Simulation summary

Formula & Symmetry & Method & Remark & E_form [eV/atom] \\
\hline
CuNi₂Ru₃ & P4mm, no. 99 & DFT-PBEsol & - & 0.2 \\
Ga₃In₂N₃Sb₂ & R3m, no. 160 & PET-OMAD-S (machine-learned potential) & - & -0.1 \\
C₁₄H₁₄N₄S₆ & P-1, no. 2 & r2SCAN+D3(BJ) & - & 0.0 \\
GaSbSe₂Te & P3m1, no. 156 & vdW-DF3-opt2 & - & -0.3 \\
C₂₂H₂F₁₀O₂S₃ & P-1, no. 2 & optB86b-vdW & doubtful: it includes the strain energy of another functional's geometry & -0.5 \\
Ga₇As₆Sb & R3m, no. 160 & DFT-r2SCAN & - & -0.4 \\
CoFe₅Si₂ & P-4m2, no. 115 & SOGGA11 & - & -0.3 \\
PtCoFeMn & I-4m2, no. 119 & RPA@PBEsol & not the ground state; doubtful: it includes the strain energy of another functional's geometry & 0.0 \\
FeBaSO₆ & P312, no. 149 & mBEEF & - & -1.8 \\
Co₄RuSi₅ & Cmmm, no. 65 & vdW-DF2 & doubtful: it includes the strain energy of another functional's geometry & 0.0 \\
Al₃NiCuIrY₃ & P-62c, no. 190 & DFT (LDA) & doubtful: it includes the strain energy of another functional's geometry & -0.6 \\
Sr2BiTaO6 & Fm-3m & TPSS & - & -2.5 \\
GaIn₂P₂As & Immm, no. 71 & DFT-HSE06 & doubtful: it includes the strain energy of another functional's geometry & 0.0 \\
InBiTe₃ & R3m, no. 160 & r2SCAN+rVV10 & doubtful: it includes the strain energy of another functional's geometry & -0.3 \\
InZnAgSe₃ & Cm, no. 8 & MACE-MPA-0+D3(BJ) (machine-learned potential) & - & -0.5 \\
TiNbSb & Pnma & DFT-r2SCAN & - & -0.4 \\
Ru₂ScSb₂ & I4/mmm, no. 139 & OFR2 & - & -0.2 \\
Bi₃SnGaZn & Imm2, no. 44 & optB86b-vdW & doubtful: it includes the strain energy of another functional's geometry & 0.1 \\
In4Pd2GaAl & P-6m2 & r2SCAN+rVV10 & doubtful: it includes the strain energy of another functional's geometry & -0.2 \\
Ta3Nb4Ir6 & R-3m & r2SCAN-L & doubtful: it includes the strain energy of another functional's geometry & -0.5 \\
Co₂WHf₃Ge₃ & Amm2, no. 38 & DFT-PBEsol & - & -0.6 \\
Ga₄Pd₂Sc & R-3m, no. 166 & optPBE-vdW & - & -0.6 \\
WTi₂S₂Se₄ & P3m1, no. 156 & r2SCAN+D3(BJ) & - & -1.0 \\
In₆N₃P₂As & Pmm2, no. 25 & DFT-HSE06 & doubtful: it includes the strain energy of another functional's geometry & 0.3 \\
NbZrSr₂O₆ & Fm-3m, no. 225 & DFT-PBEsol & - & -3.1 \\
ordered Ti₀.₂₅Zr₀.₇₅Rh & Pmmm, no. 47 & DFT-r2SCAN & - & -0.8 \\
Tl4SSe & C2/m & DFT (LDA) & doubtful: it includes the strain energy of another functional's geometry & -0.3 \\
Mo₂Co₂Si₃Ge & P4mm, no. 99 & DFT-HSE06 & - & 0.0 \\
VMg₃O₄ & Cmmm, no. 65 & revTPSS & doubtful: it includes the strain energy of another functional's geometry & -2.5 \\
WTiHf₄ & Amm2, no. 38 & N12 & - & 0.1 \\
Ir₃SiO₈ & Immm, no. 71 & DFT-HSE06 & - & -1.2 \\
RuZrTi₂N₄ & P-6m2, no. 187 & MS-PBEl & - & -0.7 \\